Simulation summary

| Formula | Case | Method | Remark | Result |
|---|---|---|---|---|
| silicon (amorphous, hydrogenated, 10 at.% H, cell formula H12Si108) | reaction Si-H + H2 → Si-H + H2 of one molecule with one Si-H bond, one typical site, bond length 1.5 Å, first shell of attacked Si: H 1.50 Å, Si 2.38 Å, Si 2.39 Å, Si 2.41 Å, first shell of leaving H: 1 Si | r2SCAN on r2SCAN+rVV10 geometries | barely checked against measurements; a learned potential made the glass; other bonds change too; some cells of the glass have a lower form; probably about 0.2 eV too low, to judge by coupled cluster on molecules | reaction barrier measured from the free molecule and the empty glass 2.57 eV |
| amorphous TiO2 with 4.1 OH per nm² | reaction [C6H5N]H* + Hf(NMe2)4 → [C6H5N]Hf(NMe2)3* + HNMe2 (Hf(NMe2)4 = tetrakis(dimethylamido)hafnium) at a full inhibitor layer of aniline (bound by aniline + OH* → C6H6N* + H2O; 2.7 per nm²), less one molecule per cell,, 1.46 nm² cell | HSE06-D3(BJ)//r2SCAN+rVV10 | not checked against measurements; one patch of a glass that a learned potential made | transition-state energy relative to the separated reactants -0.68 eV; activation barrier from the adsorbed state 1.62 eV; adsorbed-product state energy with respect to the isolated reactants -1.46 eV; reaction energy to the fully separated products, referenced to the separated reactants -1.01 eV |
| amorphous Al2O3 with 7.2 OH per nm² | reaction O-[C4H12NSi]* + HfCl4 → O-HfCl3* + [C4H12NSi]Cl at a full inhibitor layer of bis(dimethylamino)dimethylsilane (bound by SiMe2(NMe2)2 + H* → SiC4H12N* + C2H7N; 1.8 per nm²), 1.11 nm² cell | rev-vdW-DF2//r2SCAN+rVV10 | not checked against measurements; an unconfirmed saddle; one patch of a glass that a learned potential made; the slab has a lower form | transition-state energy relative to the separated reactants 0.88 eV; activation barrier from the adsorbed state 1.88 eV |
| a-Zn2SiO4 | reaction Si-O + HF → Si-F + H-O of one molecule with one Si-O bond, for one 1.6 Å Si–O bond chosen for a low-energy transition state, attacked Si bonded to 4 O, leaving O bonded to 1 Si and 1 Zn with a bond angle of 109° | rev-vdW-DF2 on r2SCAN+rVV10 geometries | barely checked against measurements; a learned potential made the glass; other bonds change too; probably about 0.2 eV too low, to judge by coupled cluster on molecules; the search is unsure in glasses with a metal; a higher saddle may lie on the way | reaction barrier measured from the free molecule and the empty glass -0.45 eV |
| amorphous SiO2 with 4.1 OH per nm² | reaction O-H* + HfCl4 → O-HfCl3* + HCl at a full inhibitor layer of butylphosphonic acid (bound by BuPO3H2 + OH* → PC4H10O3* + H2O; 3.4 per nm²), less one molecule per cell,, 1.45 nm² cell | optB88-vdW//r2SCAN+rVV10 | not checked against measurements; one patch of a glass that a learned potential made; the slab has a lower form | transition-state energy relative to the separated reactants -1.16 eV; activation barrier from the adsorbed state 1.32 eV; ΔE_TS = E_TS(with inhibitor) − E_TS(without inhibitor), best site on each surface -0.47 eV; adsorbed-product state energy with respect to the isolated reactants -1.20 eV; reaction energy to the fully separated products, referenced to the separated reactants -1.07 eV |
| clean (110) surface of tungsten | reaction Ru(tmm)(CO)3 → Ru(tmm)(CO)3* (between the inhibitors; Ru(tmm)(CO)3 = tricarbonyl(trimethylenemethane)ruthenium) at a full inhibitor layer of (dimethylamino)trimethylsilane (bound by SiMe3(NMe2) → SiC5H14N* + ½ H2; 2.0 per nm²), 1.48 nm² supercell | r2SCAN+rVV10 | not checked against measurements; the top may be a constrained point on the way into the layer | transition-state energy relative to the separated reactants 0.99 eV; activation barrier from the adsorbed state 1.38 eV |
| bare Mo(110) | reaction MoO2Cl2 → MoO2Cl* + Cl* at a full inhibitor layer of methanethiol (bound by MeSH → CH3S* + ½ H2; 7.8 per nm²), less one molecule per cell,, 1.54 nm² cell | rev-vdW-DF2//r2SCAN+rVV10 | not checked against measurements | transition-state energy relative to the separated reactants -0.29 eV; activation barrier from the adsorbed state 1.84 eV |
| organosilicate glass (SiCOH) with CH2 as a quarter of its bridges (modelled as Si32C16O48H32) | reaction Si-O + H2 → Si-H + H-O of one molecule with one Si-O bond, at one 1.63 Å bond picked for a low transition state, with the attacked Si bonded to 3 O and 1 C, and the leaving O to 2 Si at an angle of 138° to the bond | r2SCAN+rVV10 | barely checked against measurements; the glass is a bond-switching model; probably about 0.2 eV too low, to judge by coupled cluster on molecules | reaction barrier measured from the free molecule and the empty glass 2.17 eV; E_act with respect to the molecule's most favorable state next to the bond 2.28 eV |
| a-HfO2 with a surface OH coverage of 6.7 per nm² | reaction O-[C3H9Si]* + Ru(EtCp)2 → O-Ru(EtCp)* + [C3H9Si]EtCp (Ru(EtCp)2 = bis(ethylcyclopentadienyl)ruthenium) at a full inhibitor layer of (dimethylamino)trimethylsilane (bound by SiMe3(NMe2) + H* → SiC3H9* + C2H7N; 2.5 per nm²), 1.19 nm² supercell | r2SCAN+rVV10 | not checked against measurements; from a constrained structure, not a true saddle; one patch of a glass that a learned potential made | transition-state energy relative to the separated reactants 4.14 eV; activation barrier from the adsorbed state 5.03 eV |
| clean (0001) surface of ruthenium | reaction Ru(chd)(CO)3 → Ru(chd)(CO)2* + CO* (Ru(chd)(CO)3 = tricarbonyl(1,3-cyclohexadiene)ruthenium) at a full inhibitor layer of ethanol (bound by EtOH → C2H5O* + ½ H2; 5.7 per nm²), 1.57 nm² supercell | rev-vdW-DF2//r2SCAN+rVV10 | not checked against measurements; the inhibitors move aside, over an unknown barrier; the top may be a constrained point on the way into the layer | transition-state energy relative to the separated reactants 0.52 eV; ΔE_TS = E_TS(with inhibitor) − E_TS(without inhibitor), best site on each surface 3.96 eV |
| a-Si3N4 slab terminated by NH2 (4.3 nm⁻²) and NH (4.3 nm⁻²) | reaction N-H* + Hf(OiPr)4 → N-Hf(OiPr)3* + iPrOH (Hf(OiPr)4 = tetraisopropoxohafnium) at a full inhibitor layer of acetic acid (bound by AcOH + NH2* → C2H3O2* + NH3; 4.3 per nm²), 1.16 nm² supercell | HSE06-D3(BJ)//r2SCAN+rVV10 | not checked against measurements; its edge-sharing tetrahedra may be unusually reactive; one patch of a glass that a learned potential made; the slab has a lower form | transition-state energy relative to the separated reactants 0.81 eV; ΔE_TS = E_TS(with inhibitor) − E_TS(without inhibitor), best site on each surface 2.03 eV; adsorbed-product state energy with respect to the isolated reactants 0.40 eV; reaction energy to the fully separated products, referenced to the separated reactants 0.20 eV |
| a-SiOC (9 at.% C, H-free, Si42C10O64 supercell) | reaction Si-O + H2 → Si-H + H-O of one molecule with one Si-O bond, a single 1.7 Å bond, picked for its low TS energy, between the attacked Si (bound to 3 O, 1 C) and the leaving O (bound to 2 Si, bond angle 125°) | rev-vdW-DF2 on r2SCAN+rVV10 geometries | barely checked against measurements; the glass is a bond-switching model; probably about 0.2 eV too low, to judge by coupled cluster on molecules | reaction barrier measured from the free molecule and the empty glass 1.53 eV; E_act with respect to the molecule's most favorable state next to the bond 1.68 eV |
| clean (111) surface of copper | reaction RuO4 → RuO3* + O* at a full inhibitor layer of 1,2,4-triazole (bound by triazole → C2H2N3* + ½ H2; 5.4 per nm²), less one molecule per cell,, 1.48 nm² supercell | rev-vdW-DF2//r2SCAN+rVV10 | not checked against measurements; an unconfirmed saddle; the inhibitors move aside, over an unknown barrier | transition-state energy relative to the separated reactants -1.27 eV; activation barrier from the adsorbed state 1.01 eV; ΔE_TS = E_TS(with inhibitor) − E_TS(without inhibitor), best site on each surface 0.52 eV |
| amorphous Si2N2O | reaction Si-O + H2O → Si-OH + H-O of one molecule with one Si-O bond, at one 1.64 Å bond picked as typical, with the attacked Si bonded to 1 O and 3 N, and the leaving O to 2 Si at an angle of 128° to the bond | r2SCAN+rVV10 | barely checked against measurements; a learned potential made the glass; probably about 0.2 eV too low, to judge by coupled cluster on molecules; the attacked bond doesn't fully break | reaction barrier measured from the free molecule and the empty glass 2.34 eV; E_act with respect to the molecule's most favorable state next to the bond 2.55 eV |
| phosphosilicate glass with one P to eight Si (modelled as Si32P4O74) | reaction Si-O + HF → Si-F + H-O of one molecule with one Si-O bond, lowest found in a search over such bonds | r2SCAN on r2SCAN+rVV10 geometries | barely checked against measurements; the glass is a bond-switching model; probably about 0.2 eV too low, to judge by coupled cluster on molecules; the molecule may have easier ways to react | reaction barrier measured from the free molecule and the empty glass 0.55 eV |
| clean (0001) surface of cobalt | reaction [C2H3O2]* + MoCl5 → Cl* + [C2H3O2]MoCl4* at a full inhibitor layer of acetic acid (bound by AcOH → C2H3O2* + ½ H2; 6.8 per nm²), 1.47 nm² supercell | rev-vdW-DF2//r2SCAN+rVV10 | not checked against measurements; an unconfirmed saddle | transition-state energy relative to the separated reactants 0.56 eV |